First-principles data

According to RPA@r²SCAN, B2AsP (Cm) has an enthalpy of mixing ΔH_mix from the P63mc end members BAs and BP of 19.18 meV per atom.